DFT results

Formula	System	Method	Remark	⁹¹Zr principal hyperfine coupling constant of smallest magnitude [MHz]	⁹¹Zr principal hyperfine coupling constant of intermediate magnitude [MHz]	⁹¹Zr hyperfine interaction tensor eigenvalue of greatest magnitude [MHz]
baddeleyite (ZrO2)	Cl–vacancy complex (ClO–VO), charge 0, spin 1/2, on the O site with 3 Zr at a mean 2.09 Å and the O site with 3 Zr at a mean 2.09 Å, about C1 symmetry, nucleus: Zr with 7 O at 2.07 to 2.27 Å, 3.09 Å from the atom with the most spin	DFT-HSE06	hardly checked against measurements for such a metal; much of the isotropic part may be the PAW potential's error; the isotropic part is numerically unsure by about 3 MHz; the orbital term is left out, and may be large; the isotropic part lacks core polarization	13.5	31.4	38.6